{"compound": "Mn4Co3Pt", "space_group": "Pmmm", "method": "r²SCAN", "real permittivity ε′ at 633 nm": 9.0, "imaginary part of the dielectric constant at a wavelength of 633 nm": 15}
{"compound": "Ti2CoPt", "space_group": "P4/mmm", "method": "r²SCAN", "real permittivity ε′ at 633 nm": -0.05, "imaginary part of the dielectric constant at a wavelength of 633 nm": 18}
{"compound": "ordered LiMgRhIn0.5Ga0.5", "space_group": "P-4m2", "method": "r²SCAN", "real permittivity ε′ at 633 nm": -7.6, "imaginary part of the dielectric constant at a wavelength of 633 nm": 10}
{"compound": "SrMg11Ag", "space_group": "C2/m", "method": "r²SCAN", "real permittivity ε′ at 633 nm": -23, "imaginary part of the dielectric constant at a wavelength of 633 nm": 15}
{"compound": "TaRhGe", "space_group": "Pnma", "method": "r²SCAN", "real permittivity ε′ at 633 nm": 5.7, "imaginary part of the dielectric constant at a wavelength of 633 nm": 24}
{"compound": "AgCu2AlSe4", "space_group": "I-42m", "method": "r²SCAN", "real permittivity ε′ at 633 nm": 0.20, "imaginary part of the dielectric constant at a wavelength of 633 nm": 0.76}
{"compound": "CaNiSn3", "space_group": "Cmmm", "method": "r²SCAN", "real permittivity ε′ at 633 nm": 4.4, "imaginary part of the dielectric constant at a wavelength of 633 nm": 21}
{"compound": "Ti3NbNi12", "space_group": "P4/mmm", "method": "r²SCAN", "real permittivity ε′ at 633 nm": 3.4, "imaginary part of the dielectric constant at a wavelength of 633 nm": 55}
{"compound": "Sc3Ni2In", "space_group": "P4/mmm", "method": "r²SCAN", "real permittivity ε′ at 633 nm": 2.3, "imaginary part of the dielectric constant at a wavelength of 633 nm": 11}
{"compound": "Sr2AgAu3Ge4", "space_group": "P-4m2", "method": "r²SCAN", "real permittivity ε′ at 633 nm": -6.9, "imaginary part of the dielectric constant at a wavelength of 633 nm": 9.8}
{"compound": "IrPd2Al3", "space_group": "P4/mmm", "method": "r²SCAN", "real permittivity ε′ at 633 nm": -5.0, "imaginary part of the dielectric constant at a wavelength of 633 nm": 8.3}
{"compound": "LiLu2Ir", "space_group": "Fm-3m", "method": "r²SCAN", "real permittivity ε′ at 633 nm": 0.98, "imaginary part of the dielectric constant at a wavelength of 633 nm": 9.0}